Simulation summary

| crystal | space group | case | theory | remark | result |
|---|---|---|---|---|---|
| ScCuSnS3 | Cmc21 | neutral Sn vacancy, 36-atom cell, from the pure elements | r2SCAN | - | E$_{f}$ 1.05 eV |
| Fe$_{5}$Hf | #216 | C$_{i}^{0}$ defect, 24-atom supercell | r2SCAN | - | largest host-atom relaxation distance 0.383 angstrom |
| CaLa$_{2}$Zn | #71 | Ca$_{La}^{0}$ defect, 36-atom supercell | PBEsol | - | average displacement of first-nearest-neighbor atoms away from the defect site 0.046 angstrom; largest host-atom relaxation distance 0.155 angstrom |
| BaGaGeH (11$\bar{2}$0) | #156 | 10.8 Å thick | HSE06 | - | EA 2.85 eV |
| HfO$_{4}$V | - | slab model of the (001) surface, ~10 Å slab cut parallel to the {110} planes of the tetragonal parent structure | LDA | - | mean density of states in a window of roughly ±0.2 eV centred on E$_{F}$ 0.368 states/eV per atom; spin polarization ratio near the Fermi energy 99.85 %; maximum atom-resolved spin moment 1.233 μ_B |
| Al$_{3}$CuNi$_{2}$ | #11 | Vac$_{Cu}^{0}$ defect, 24-atom supercell | r2SCAN | - | average displacement of first-nearest-neighbor atoms away from the defect site -0.025 angstrom; largest host-atom relaxation distance 0.114 angstrom |
| MnRhSi | #62 | Au$_{Rh}$ defect, substituted fraction x = 1/8 | HSE06 | - | substitution energy E$_{sub}$ 2.35 eV |
| FeCr2Se4 | C2/m | (110) surface, 13.6 Å film | PBEsol | doubtful: the average over energy may be far from the value at the Fermi level itself, and can even change the other way | mean density of states in a window of roughly ±0.2 eV centred on E$_{F}$ 0.685 states/eV per atom |
| ordered Nb$_{3}$Se$_{0.25}$S$_{0.75}$ | #202 | - | PBEsol+DMFT | - | highest long-lived on-site d-electron moment in the paramagnetic (PM) phase 0.078 μ_B; highest instantaneous on-site magnetic moment of the d electrons 1.717 μ_B; quasiparticle mass enhancement 1/Z 1.087 |
| ordered PbGe$_{4}$Se$_{0.5}$S$_{1.5}$Te$_{3}$ | #8 | - | r2SCAN | - | enthalpy of formation -0.16 eV/atom |
| AgCNO | #11 | Pb$_{Ag}$ defect, substituted fraction x = 1/8 | HISS | - | calculated largest E$_{g}$ near the Fermi energy 2.085 eV; calculated occupied-unoccupied gap 1.231 eV; net spin magnetization integrated over the cell 1 μ_B; maximum atom-resolved spin moment 0.205 μ_B |
| ordered In$_{0.25}$Ga$_{0.75}$As$_{0.25}$Sb$_{0.75}$ (11$\bar{2}$0) | #160 | 4.3 Å thick | r2SCAN | - | specific surface energy 0.39 J/m^2 |
| ordered Cd$_{0.25}$Hg$_{0.5}$Zn$_{0.25}$S (11$\bar{2}$0) | #156 | 8.1 Å thick | HSEsol | - | EA 4.25 eV |
| GeSi$_{9}$Sn$_{2}$ | #156 | - | OFR2 | - | mean density of states in a window of roughly ±0.4 eV centred on E$_{F}$ 0.097 states/eV per atom |
| AuNi | - | slab model of the (001) surface, approximately 14 Å thick, with Cu on the outermost Au sites | PBEsol | - | calculated electronic band gap 0.00 eV |
| BaBi$_{3}$Ti (10$\bar{1}$0) | #194 | 13.0 Å thick | HSE06 | - | work function Φ 3.65 eV |
| magnesium selenate (MgSeO$_{4}$) | #82 | (100) face, 13.5 Å thick | N12-SX | - | calculated electronic band gap 5.45 eV |
| BaNbO$_{8}$P$_{2}$ | #12 | Vac$_{O}^{0}$ defect (site 1 of 3), 36-atom supercell | PBEsol | - | mean density of states in a window of roughly ±0.4 eV centred on E$_{F}$ 0.320 states/eV per atom |
| Ba$_{2}$Bi$_{2}$Sn (100) | #127 | 8.4 Å thick | r2SCAN+SOC | - | work function Φ 2.51 eV |
| molybdenum phosphide (MoP) | #156 | Au$_{Mo}$ defect, substituted fraction x = 1/18 | rev-vdW-DF2 | doubtful: it includes the strain energy of another functional's geometry | substitution energy E$_{sub}$ 3.49 eV |
| AgCl$_{6}$FrSn | #149 | - | HISS | - | single-crystal elastic constant C44 5.43 GPa; maximum zone-centre vibrational frequency of the computational cell 315.7 cm⁻¹; Poisson's ratio (Hill) 0.358; speed of sound (longitudinal, polycrystalline) 2.333 km/s; transverse sound velocity v$_{t}$ of the polycrystalline aggregate 1.096 km/s; Debye temperature from elastic wave velocities 111.7 K |
| Cl$_{2}$Li | #2 | Cl$_{Li}^{0}$ defect, supercell size: 24 atoms, chemical potential limit: Li-rich | HSE06 | doubtful: it includes the strain energy of another functional's geometry | E$_{f}$ 6.86 eV |
| AcBr2I | Cmcm | - | PBEsol | - | incompressibility 33 GPa |
| InSeTl (100) | #12 | 16.2 Å thick | r2SCAN | - | work function Φ 3.43 eV |
| alpha-copper pyroarsenate | - | - | LMBJ | not the ground state | maximum atom-resolved spin moment 0.850 μ_B |
| SrCu2Al3 | Cmcm | neutral Cu interstitial, 24-atom cell, from the pure elements | optB88-vdW | doubtful: it includes the strain energy of another functional's geometry | E$_{f}$ 1.47 eV |
| chalcopyrite AgGaSe2 | I-42d | Sb substituting for Ag, 1 in 8 | r2SCAN | - | ⟨d⟩ from the doped site to its 4 NNs 2.796 angstrom; ΔV$_{atom}$/V$_{atom}$ 1.299 % |
| In$_{5}$Sb$_{3}$SnTe | #1 | Vac$_{Sb}^{0}$ defect (site 1 of 3), 30-atom supercell, referenced to the pure elements | r2SCAN | - | E$_{f}$ 2.46 eV |
| IrO$_{6}$Ru$_{2}$ | - | slab model of the (0001) surface, parent-cubic {111} orientation, thickness of about 8 Å, with replacement of the outermost oxygen by sulfur | rMS-RPBEl | - | calculated electronic band gap 0.00 eV |
| AlLa$_{3}$S$_{7}$Ti | #173 | - | PBEsol | doubtful: it relaxed to a cell whose proportions differ from the given one's by over 8% | mean density of states in a window of roughly ±0.4 eV centred on E$_{F}$ 0.296 states/eV per atom; spin polarization ratio near the Fermi energy 51.70 %; maximum atom-resolved spin moment 0.827 μ_B |
| BiBrSr$_{4}$Te$_{2}$ (100) | #139 | 9.9 Å thick | HISS+SOC | - | calculated electronic band gap 1.43 eV |
| AsCdGaS | #160 | - | HSE06 | - | lattice constant a 4.062 angstrom; c lattice constant 20.22 angstrom; ρ 4.984 g cm⁻³; avg. NN distance r$_{NN}$ 2.424 angstrom; minimum atomic pair distance r$_{min}$ 2.335 angstrom |